Computed values

4H-SiC in P63mc, interstitial Fe atom (Fe_i), 4H polytype, neutral, 2 unpaired electrons, 1e20 defects/cm³ by PBEsol (partly with r2SCAN force constants) + T-matrix and Boltzmann transport (remark: the same calculation in r2SCAN missed its lab check; leaves out scattering by the defect's spin or reorientation; from a small supercell, whose images affect the defect strongly; rough, as its distortion may be an artifact of one k-point) => average phonon-defect relaxation rate 1/τ at 2 THz, force-constant change only 0.34 ns⁻¹, average phonon-defect relaxation rate 1/τ at 3 THz, force-constant change only 2.8 ns⁻¹, average phonon-defect relaxation rate 1/τ at 4 THz, force-constant change only 27 ns⁻¹, average phonon-defect relaxation rate 1/τ at 6 THz, force-constant change only 69 ns⁻¹, average phonon-defect relaxation rate 1/τ at 8 THz, force-constant change only 100 ns⁻¹, average phonon-defect relaxation rate 1/τ at 12 THz, force-constant change only 130 ns⁻¹
cubic diamond (C), interstitial Si atom (Si_i), charge -1, 1 unpaired electron, no free-carrier scattering, 1e20 defects/cm³ by PBEsol (partly with r2SCAN force constants) + T-matrix and Boltzmann transport (remark: the same calculation in r2SCAN missed its lab check on dopants that give free carriers; leaves out scattering by the defect's spin or reorientation; from a small supercell, whose images affect the defect strongly) => average phonon-defect relaxation rate 1/τ at 4 THz, force-constant change only 1.8 ns⁻¹, average phonon-defect relaxation rate 1/τ at 6 THz, force-constant change only 89 ns⁻¹, average phonon-defect relaxation rate 1/τ at 8 THz, force-constant change only 32 ns⁻¹, average phonon-defect relaxation rate 1/τ at 12 THz, force-constant change only 70 ns⁻¹, average phonon-defect relaxation rate 1/τ at 16 THz, force-constant change only 160 ns⁻¹, average phonon-defect relaxation rate 1/τ at 24 THz, force-constant change only 130 ns⁻¹
beta-Ga2O3 in C2/m, P-on-O substitution (P_O), threefold (two tetrahedral Ga neighbors) O site, charge +1, P relaxed off the site, no free-carrier scattering, 1e20 defects/cm³ by HSE06 (partly with r2SCAN force constants) + T-matrix and Boltzmann transport (remark: the same calculation in r2SCAN missed its lab check on dopants that give free carriers; the defect's scattering is probably a little low) => average phonon-defect relaxation rate 1/τ at 1.5 THz, force-constant change only 2.3 ns⁻¹, average phonon-defect relaxation rate 1/τ at 2 THz, force-constant change only 14 ns⁻¹, average phonon-defect relaxation rate 1/τ at 3 THz, force-constant change only 110 ns⁻¹, average phonon-defect relaxation rate 1/τ at 4 THz, force-constant change only 120 ns⁻¹, average phonon-defect relaxation rate 1/τ at 6 THz, force-constant change only 100 ns⁻¹